When MgPtZn (P-6m2) is calculated with r2SCAN, the ħω_p is 7.32 eV, the Fermi-surface rms average of vF is 11.0 ×10⁵ m/s, the ρλ is 10.3 ×10⁻¹⁶ Ω m², the minimum plasma energy ħω_p is 5.09 eV, the maximum plasma frequency is 8.20 eV and the resistivity–mean free path product along the best axis is 8.39 ×10⁻¹⁶ Ω m².
When GaNb6Pt (I4/mmm) is calculated with r2SCAN, the abs. cross section per particle volume (small sphere in water, 400–700 nm) is 12 μm²/μm³ and the abs. cross section per particle volume (small sphere in water, 700–1350 nm) is 3.8 μm²/μm³.
When Ga2O18Se6Zn3 (P21/c) is calculated with r2SCAN, the energy spacing of the two uppermost valence bands is 0.00 eV.
When CeCmV2O8 (I-4m2) is calculated with HSE06, the magnitude of the largest Cm magnetic moment within an atomic sphere is 6.50 μB and the largest unsigned sphere-projected magnetic moment among cerium sites is 0.94 μB.